4H-carborundum (space group P63mc), defect pair of a B-for-Si substitution and a Be-for-Si substitution, 4H polytype, charge -1, on the Si site with 4 C at 1.89 to 1.90 Å, atom: Be with 3 C at 1.80 Å, part of the defect by r2SCAN ΔSCF (remark: such values missed their lab check, which had only other elements) → Be 1s BE shift referenced to the beryllium-on-silicon defect with charge -2 1.03 eV
α-gallium mononitride, defect pair of an In-for-Ga substitution and a Be interstitial, charge +2, atom: Be with 3 N at 1.63 to 1.67 Å and 5 Ga at 2.24 to 2.57 Å, part of the defect by PBEsol ΔSCF on r2SCAN geometries (remark: such values missed their lab check, which had only other elements) → Be 1s BE shift referenced to the beryllium-on-gallium defect with charge -1 2.48 eV